Calculated properties

The (100) surface of Sr₂IrO₃ (space group Immm) (film 7.3 angstroms in thickness) was studied in vdW-DF-cx, where its density of electronic states g(E) within roughly 0.2 eV on either side of the Fermi level equals 0.360 states/eV per atom.